Sc6As3P2Te (space group C2/m) was studied in r²SCAN, where its optical reflectivity R at 450 nm equals 40 %, its optical reflectivity R at 550 nm equals 40 %, its optical reflectivity R at 633 nm equals 39 % and its optical reflectivity R at 650 nm equals 39 %.
Within r²SCAN, monoclinic Mg₂PdAu₂ (space group C2/m, No. 12) is found to have a DOS at E_F with SOC of 0.25 per eV per atom.